NbSiC2 (P6_3mc)
functional: GGA-PBE
average DOS within approximately ±0.2 eV of the Fermi level: 0.410 states/eV per atom

(100) CoPtSi2 surface (Pmn2_1), 5.1 Å thick layer
functional: r²SCAN
E_vac − EF: 4.9 eV

W2S3Te (Pmn2_1)
functional: PBE+D3(BJ)
remark: without LO-TO splitting
ω_max(Γ): 412 cm⁻¹

CsKHCl (P4mm), neutral H vacancy, 32-atom cell
functional: GGA-PBEsol
calculated largest gap near EF: 1.981 eV
calculated ε(lowest unoccupied) − ε(highest occupied): 0.484 eV

(11-20) Sc3AlN4 surface (R-3m), 4.7 Å thick layer
functional: SCAN
electron affinity: 3.3 eV

antifluorite magnesium plumbide
functional: GGA-PBE
unit cell dimension a: 6.915 angstrom
density: 5.138 g cm⁻³
mean nearest-neighbor separation: 2.994 angstrom
shortest interatomic distance: 2.994 angstrom
measured: a = 6.836 Å (antifluorite, 298 K), density = 5.1 g/cm³ (antifluorite)

(010) Pb2TiSnO6 surface (Amm2), 12.0 Å thick layer
functional: LDA
calculated minimum direct band gap: 2.029 eV

SnGeSi2O8 (C2)
functional: HSE06@PBE
calculated electronic band gap: 5.3 eV

(10-10) Pb2CGe surface (P6_3mc), 7.1 Å thick layer
functional: GGA-PBEsol
remark: doubtful: it includes the strain energy of another functional's geometry
specific surface energy: 0.5 J m⁻²

(110) chalcopyrite copper indium diselenide surface (I-42d), 8.3 Å thick layer
functional: PBE+D3
electron affinity: 4.4 eV
measured: CuInSe2 (I-42d): electron affinity = 4.58 eV

NbMo2TaS8 (P-6m2), neutral H interstitial, 36-atom cell
functional: r²SCAN
average DOS within approximately ±0.4 eV of the Fermi level: 0.271 states/eV per atom

Mg2Mn2N (Cmmm)
functional: GGA-PBE
average DOS within approximately ±0.4 eV of the Fermi level: 0.652 states/eV per atom
maximum atom-resolved spin moment: 3.724 Bohr magnetons

MoPBr (R3m), 2D sheet, 1 monolayer
functional: r²SCAN
remark: doubtful
electron affinity: 3.1 eV

sodium iodide, slab model of the (110) surface, t ≈ 11 Å, outermost Na atoms replaced with Ag
functional: HSE06@PBE
electron affinity: 4.1 eV

(001) CaCl2-type calcium bromide surface (Pnnm), 10.8 Å thick layer
functional: HSE
calculated minimum direct band gap: 5.509 eV

GaP, (110) film, about 10 Å thick, with Sb for the outermost P
functional: PBE+D4
E_vac − EF: 4.0 eV

IrPtO4 (P-421m), (100) surface, 6.9 Å film
functional: GGA-PBEsol
remark: doubtful: it includes the strain energy of another functional's geometry
specific surface energy: 1.8 J m⁻²

alpha-germanium nitride, neutral N vacancy (V_{N}) (site 3 of 4), 28-atom cell, Ge-rich growth conditions
functional: GGA-PBEsol
remark: doubtful
defect formation energy: 2.4 eV

CoNiSi2 (Pmc2_1), Ga incorporated on the Si sublattice (Ga_{Si}) (next to 4 Co, 2 Ni and 2 Si), 1-in-16 replacement
functional: r²SCAN
average DOS within approximately ±0.4 eV of the Fermi level: 0.319 states/eV per atom

(10-10) dhcp silver surface, 7.4 Å thick layer
functional: GGA-PBEsol
mean nearest-neighbor separation: 2.830 angstrom
slab thickness between the outermost nuclei: 6.316 angstrom
shortest interatomic distance: 2.798 angstrom

MgZnO2 (Pm)
functional: r²SCAN
mean interatomic distance between zinc and its 4 nearest neighbouring atoms: 1.981 angstrom

(11-20) FeCoNi surface (P3m1), 6.2 Å thick layer
functional: GGA-PBEsol
E_vac − EF: 4.4 eV

SrCa2MgPb2 (Pmn2_1), Ga incorporated on the Pb sublattice (Ga_{Pb}) (7-fold site), with 25% gallium
functional: GGA-PBE
unit cell dimension a: 5.000 angstrom
lattice parameter b: 8.018 angstrom
c-axis lattice parameter: 10.02 angstrom
mean distance between the dopant and its 7 nearest neighbours: 3.120 angstrom
volumetric strain based on volume per atom: -3.460 %

(11-20) Pb5S3SeTe surface (R3m), 6.4 Å thick layer
functional: GGA-PBEsol
mean nearest-neighbor separation: 2.715 angstrom
slab thickness between the outermost nuclei: 4.619 angstrom
shortest interatomic distance: 2.519 angstrom

(010) GeSiN2O surface (Cm), 6.0 Å thick layer
functional: PBE+D3(BJ)
electron affinity: 4.8 eV

(100) PdNiGeSi surface (Pmn2_1), 5.0 Å thick layer
functional: r²SCAN
average DOS within approximately ±0.2 eV of the Fermi level: 0.356 states/eV per atom

CdSnAs2 (R-3m), (11-20) surface, 8.0 Å film
functional: GGA-PBEsol
E_vac − EF: 4.7 eV

CuPdSn8 (C222)
functional: PET-OMat-S (machine-learned potential)
compression modulus: 46 GPa

HfPtSe2Te2 (Pm), 2D sheet, 2 ML
functional: optB88-vdW
average DOS within approximately ±0.2 eV of the Fermi level: 0.213 states/eV per atom

NbWO4 (Cmmm)
functional: r²SCAN
E_form: -2.4 eV per atom

Al8Se7S (P3m1)
functional: HSE06@PBE
calculated largest gap near EF: 1.852 eV
calculated ε(lowest unoccupied) − ε(highest occupied): 1.852 eV

HfZrN2 (P-6m2)
functional: TPSS
average DOS within approximately ±0.4 eV of the Fermi level: 0.251 states/eV per atom